Computed values

## K2AgCoH6 [P-3m1]
PBEsol results
min. optical phonon freq. at Γ (imag. as negative): 51.75 cm-1

## Ti3Al [P63/mmc], Ni substituting for Ti, 1 in 18
MS-PBEl results
remark: doubtful: it includes the strain energy of another functional's geometry
energy of substitution: 0.42 eV

## V4Al5 [I4/mmm], (001) surface, 7.1 Å film
HSE06 results
calculated band gap E$_g$: 0.00 eV

## LaY$_3$Sc$_4$O$_{12}$ (lanthanum yttrium scandium oxide) [Pm], Lu incorporated on the Sc sublattice (Lu$_{\mathrm{Sc}}$) (site 2 of 2), substitution level 1/8
r2SCAN results
unit-cell edge length a: 5.501 Å
b-axis lattice constant: 8.001 Å
unit-cell parameter c: 5.763 Å
average of the 6 shortest interatomic distances from the doping site: 2.179 Å
volumetric strain based on volume per atom: 1.214 %

## MgCu$_4$P$_2$ (magnesium copper phosphide) [P4$_2$/mnm]
HSEsol results
calculated band gap E$_g$: 0.00 eV

## intermetallic Fe$_3$Ni$_3$Pt$_8$In$_2$ [Fmm2]
r2SCAN results
V/N: 14.5 Å3/atom

## L12 TaCo$_3$, W incorporated on the Ta sublattice (W$_{\mathrm{Ta}}$), substitution level 1/8
HSE06 results
average DOS within approximately ±0.4 eV of the Fermi level: 0.426 states/eV per atom

## intermetallic CrFe$_{17}$Ga$_6$ [C2]
r2SCAN results
remark: doubtful
average DOS within approximately ±0.4 eV of the Fermi level: 0.575 states/eV per atom
spin polarisation of the electronic states near the Fermi level: -32.05 %
largest local spin magnetic moment μ$_{spin}$: 2.851 Bohr magnetons

## BeZn3Se4 [I-42m], B substituting for Be, 1 in 4
HSE06 results
remark: doubtful: it includes the strain energy of another functional's geometry
energy of substitution: 4.08 eV

## 1T-TiSSe [P3m1], sheet, 3 layers
rev-vdW-DF2 results
remark: doubtful: the k-mesh, or the interpolation on it, may be too coarse
average DOS within approximately ±0.2 eV of the Fermi level: 0.278 states/eV per atom

## SrCa$_2$PSb [P4mm]
PBE0-1/3 results
calculated band gap E$_g$: 3.11 eV

## intermetallic HfTiCu [I4mm]
r²SCAN+D3(BJ)+SOC results
average DOS within approximately ±0.2 eV of the Fermi level: 0.507 states/eV per atom
average Fermi velocity: 3.405 10⁵ m/s